Q: What does PBEsol ΔSCF on r2SCAN+rVV10 geometries give for a surface N atom (bonded to H and 2 Si; donating an H bond to N; level with the adsorbate-free surface's top heavy atom) beside reacted acetic acid (split into C2H3O2 (on Si) and H (on N)) on adsorbate-free β-Si$_{3}$N$_{4}$(10$\bar{1}$0) (θ = 0.76 nm⁻²) (remark: its lab check passed, but had no case like this; other products may be lower)?
A: The N 1s binding energy (referenced to the vacuum level of the adsorbate-free surface, calibrated to one measured line) is 403.29 eV and the E$_{B}$(N 1s) − E$_{B}$(substrate N 1s) is -0.37 eV.

Task: estimate the HISS result for an O vacancy with added F near the interface of amorphous ZrO2 on amorphous Al2O3 (0.6 Å into the amorphous ZrO2 from interface 1) (remark: one site in one model; a lower structure may be missing; not checked against measurements).
Answer: passivation reaction energy referenced to F$_{2}$ molecules, with the Fermi level at mid-gap of amorphous ZrO$_{2}$ (negative = exothermic) -4.13 eV and ΔE of the reaction defect + HF → passivated defect + 1/2 H$_{2}$ at E$_{F}$ = midgap of amorphous ZrO$_{2}$ (ΔE < 0 exothermic) -1.09 eV

Q: What does RPBE//rev-vdW-DF2 give for SiH3SiHSiH3 adsorbed on Si-terminated MnP-type RhSi(011) (axes b < a < c) precovered with 8.8 Cl per nm² (1.58 nm² cell) (remark: the same calculation in rev-vdW-DF2 missed its lab check on clean surfaces; an adsorbed state may be short-lived; an adsorbate has partly split)?
A: The ΔE$_{ads}$ relative to the clean surface (positive = weaker adsorption) is 1.10 eV.

Task: estimate the HSE06 result for the ($\mathrm{H_{i}}$–$\mathrm{H_{i}}$) defect complex in zircon (ZrSiO$_{4}$) (charge +1, spin 1/2, about C1 symmetry, nucleus: Si with 4 O at 1.60 to 1.69 Å, 3.87 Å from the atom with the most spin) (remark: this charge is never the stable one).
Answer: atomic spin population (Voronoi partitioning) 0.001 electrons, s contribution to the site's PAW-sphere spin magnetisation 0.001 electrons and atomic p spin population ρ$_{p}$ (PAW sphere) 0.001 electrons

Task: estimate the r²SCAN result for an extra Co atom in amorphous Y2Si2O7 (charge +1, mean over cells' lowest sites) (remark: a learned potential made the glass).
Answer: Co Bader charge 0.80 e and total spin moment M$_{tot}$ 2 μ_B

Task: estimate the r2SCAN on r2SCAN+rVV10 geometries result for a C atom (in CH3O; bonded to 3 H and O) of the adsorbed product of the step MeOH → OMe* + H* (MeOH dissociates at a bond to H) on clean GaAs(110) surface (θ = 0.74 nm⁻²) (remark: the product may have lower forms).
Answer: net Bader charge of the carbon atom in the ground state 0.57 e, Bader charge of C with the core hole (hole charge included) -0.55 e and gain in QTAIM electron population of the adsorbate due to the core hole (exaggerates the charge transfer) 0.19

Q: What does r²SCAN give for the ($\mathrm{Al_{Hf}}$–$\mathrm{v_{O}}$) defect complex in monoclinic hafnium oxide (4-coordinate O site, mean O–Hf bond length 2.20 Å, spin-only moments 0 μB (charge -1) and 1 μB (charge -2)) (remark: the pair isn't bound at some charges; one charge would lose its carrier to a band; from an extrapolated curve; such barriers missed their lab check, and real ones can be far lower)?
A: The Marcus-theory energy barrier to electron capture, initial charge -1 is 0.26 eV.

Task: estimate the HSE06 result for the ($\mathrm{Ge_{La}}$–$\mathrm{N_{O}}$) defect complex in A-lanthanum oxide (charge +3, spin 1/2, on the O site with 4 La at a mean 2.39 Å, about C1 symmetry, nucleus: La with 7 O at 2.30 to 2.82 Å, 3.64 Å from the atom with the most spin) (remark: the isotropic part lacks core polarization).
Answer: smallest-magnitude principal value of the ¹³⁹La hyperfine tensor 3.43 MHz, intermediate-magnitude principal value of the ¹³⁹La hyperfine tensor 3.54 MHz and eigenvalue of the ¹³⁹La hyperfine interaction tensor with the largest absolute value 14.7 MHz

Q: What does r2SCAN with half a core hole give for an O atom (neighbours Ga at 1.83 Å (which has 4 O), Ga at 1.84 Å (4 O), Ga at 1.95 Å (5 O)) in amorphous indium gallium oxide with an atomic In:Ga ratio of 1:5 (pristine, quenched model 7, 1 eV broadening, energies calibrated against the measured ZnO peak) (remark: not checked against measurements; a learned potential made the glass)?
A: The O K-edge σ$_{abs}$ at peak 1 of 3 is 1.16 Mb, the cross section at the 2nd of 3 maxima in the O K-edge NEXAFS is 0.96 Mb and the photoabsorption cross-section σ at the 3rd of 3 O K-edge peaks is 0.68 Mb.

Task: estimate the RPBE result for an individual nickel atom adsorbed on the (0001) surface of ruthenium under an equibiaxial compressive strain of 3% (remark: the same calculation in r2SCAN+rVV10 missed its lab check on metal adatoms).
Answer: adsorption energy relative to the free atom (negative = bound) -3.531 eV

Q: What does HSE06 give for the ($\mathrm{Al_{Ti}}$–$\mathrm{H_{i}}$) defect complex in antiferrodistortive strontium titanate (charge +1, spin 1/2, about C1 symmetry, nucleus: H with 1 O at 0.97 Å and 2 Sr at 2.44 to 2.46 Å, part of the defect, 2.55 Å from the atom with the most spin) (remark: some of the distortion may be the host's own)?
A: The A$_{iso}$(¹H) is 0.82 MHz, the T(¹H) (A∥ = A$_{iso}$ + 2T) is 4.58 MHz and the atomic spin population (Voronoi partitioning) is -0.005 electrons.

Q: What does r2SCAN+rVV10 give for H-covered Co(0001) at a coverage of 1.6 H atoms/nm², starting from the clean surface (A = 0.63 nm² per surface cell)?
A: The q_Co from Bader analysis before modification, averaged over surface Co that will bond to 1 added H is -0.02 e, the mean net atomic charge (Bader) after modification, surface Co with 1 added H neighbors is 0.08 e, the mean interatomic distance, prior to modification, along the Co–Co back bonds that stay intact, for surface Co binding 1 added H is 2.442 Å and the mean bond distance from surface Co carrying 1 added H to its back-bonded Co neighbors, intact bonds, after modification is 2.456 Å.

Task: estimate the rev-vdW-DF2 result for Al(CH3CH(CH2)CH3)2(acac) adsorbed on Al-terminated NiAl(100) (acac: acetylacetonate).
Answer: ΔZPE_ads -0.06 eV, adsorbate net charge from Bader charge analysis -2.00 e, ΔWF on adsorption, 1.49 nm² per adsorbate -0.54 eV and largest harmonic frequency of the adsorbed species 3044 cm⁻¹

Task: estimate the r2SCAN + T-matrix and Boltzmann transport result for $\mathrm{Fe_{Sn}}$ in rutile tin dioxide (charge state -1, 5 unpaired electrons, free-carrier scattering neglected, defect concentration 1 × 10²⁰ cm⁻³, directionally averaged) (remark: this method missed its lab check on dopants that give free carriers; the defect's scattering is probably a little low; leaves out scattering by the defect's spin or reorientation).
Answer: phonon heat conductivity at a temperature of 200 K 69.9 W/mK, phonon heat conductivity at a temperature of 400 K 31.1 W/mK and phonon heat conductivity at a temperature of 600 K 19.9 W/mK

Q: What does r2SCAN+rVV10 give for Zr(NEtMe)4 adsorbed on fluorinated bixbyite Y2O3(111), with 3.1 bridging F per nm² (associative (non-dissociative) adsorption at 0.52 nm⁻²)?
A: The energy cost of deforming the surface to its adsorbed geometry is 0.59 eV, the adsorbate distortion energy is 1.78 eV, the interaction energy of the deformed adsorbate and surface is -4.80 eV and the nonlocal correlation contribution to the adsorption energy (dispersion) is -1.09 eV.

Q: What does HSE06 on r2SCAN geometries give for a Zn atom (bonded to 4 O at 1.88 to 2.12 Å) in amorphous In-Ga-Zn-O (In:Ga:Zn = 1:1:2) (quenched, defect-free, sample ID 7) (remark: such values missed their lab check; a learned potential made the glass)?
A: The ⁶⁷Zn NMR quadrupolar coupling parameter C_Q is 25.4 MHz.